Computed values

Formula & Space group & Functional & Bulk elastic modulus [GPa] \\
\hline
rhombohedral Zr$_{3}$GeTe$_{3}$ & R3m & r2SCAN+rVV10 & 50 \\